{"formula": "Fe2CoPt2Ni3", "sg": "Pmmm", "case": "at 4 GPa", "xc": "r2SCAN meta-GGA", "longest Co bond length in the first coordination shell [Å]": 2.589, "volume change [%]": -1.756}
{"formula": "FeCo3Pt", "sg": "P21/m", "case": "at 4 GPa", "xc": "r2SCAN meta-GGA", "longest Co bond length in the first coordination shell [Å]": 2.835, "volume change [%]": -1.804}
{"formula": "Sc2TaCo", "sg": "Imm2", "case": "+1% biaxial strain in the (010) plane", "xc": "r2SCAN meta-GGA", "longest Co bond length in the first coordination shell [Å]": 2.867, "strain component in the direction normal to (010) [%]": -0.487}
{"formula": "RhCo6", "sg": "C2/m", "case": "+1% biaxial strain in the (001) plane", "xc": "r2SCAN meta-GGA", "longest Co bond length in the first coordination shell [Å]": 2.582, "strain component in the direction normal to (001) [%]": -0.612}
{"formula": "Mn3Co2Ni7", "sg": "Pmmm", "case": "-0.75% uniaxial strain along [100]", "xc": "DFT (PBEsol)", "longest Co bond length in the first coordination shell [Å]": 2.487, "mean transverse strain ε_trans [%]": 0.273}
{"formula": "CoPdNi", "sg": "Imm2", "case": "-0.8% biaxial strain in the (001) plane", "xc": "DFT (PBEsol)", "longest Co bond length in the first coordination shell [Å]": 2.766, "strain component in the direction normal to (001) [%]": 0.788}
{"formula": "IrCo3", "sg": "Imm2", "case": "-0.8% biaxial strain in the (001) plane", "xc": "DFT (PBEsol)", "longest Co bond length in the first coordination shell [Å]": 2.563, "strain component in the direction normal to (001) [%]": 0.576}
{"formula": "CuCo5", "sg": "Cmmm", "case": "+1.5% biaxial strain in the (100) plane", "xc": "r2SCAN meta-GGA", "longest Co bond length in the first coordination shell [Å]": 2.552, "strain component in the direction normal to (100) [%]": -1.770}
{"formula": "Ni2Co7", "sg": "Immm", "case": "+1% biaxial strain in the (100) plane", "xc": "DFT (PBEsol)", "longest Co bond length in the first coordination shell [Å]": 2.496, "strain component in the direction normal to (100) [%]": -0.605}
{"formula": "Co3PdTe8", "sg": "C2/m", "case": "-0.8% uniaxial strain along [010]", "xc": "r2SCAN meta-GGA", "longest Co bond length in the first coordination shell [Å]": 2.574, "mean transverse strain ε_trans [%]": 0.297}
{"formula": "MnCo5Tl6", "sg": "Cmmm", "case": "+2% biaxial strain in the (001) plane", "xc": "DFT (PBEsol)", "longest Co bond length in the first coordination shell [Å]": 3.225, "strain component in the direction normal to (001) [%]": -2.425}
{"formula": "NiCo3Si8", "sg": "Cmmm", "case": "-1.6% biaxial strain in the (001) plane", "xc": "r2SCAN meta-GGA", "longest Co bond length in the first coordination shell [Å]": 2.297, "strain component in the direction normal to (001) [%]": 1.316}